First-principles data

compound  space group  case  theory  WF [eV]
orthorhombic CaNbO3(121) surface  -  -  PBEsol  2.91
orthorhombic VMn2B4(001) surface  Immm  -  r²SCAN  3.48
monoclinic HfZr4O(21-1) surface  C2/c  -  r²SCAN  3.31
Sc3AsTe  P21/m  (101) surface  r2SCAN+rVV10  3.19
Hf4AlP  I422  (112) surface  r²SCAN  3.70
orthorhombic HoCd3Pb(131) surface  Cmmm  -  r²SCAN  3.86
AuSb  P63/mmc  (10-11) surface  r²SCAN  4.66
orthorhombic CaBi2(131) surface  Cmcm  -  r2SCAN+rVV10  3.96
Y2SnTe  R-3m  (10-14) surface  r²SCAN  3.88
monoclinic La4CoSn(11-1) surface  C2/m  ISPIN = 1  PBEsol  2.57
BaRhSn4  Pmma  (001) surface  r²SCAN  2.52
orthorhombic BaLaSi2(041) surface  Cmcm  -  r²SCAN  2.06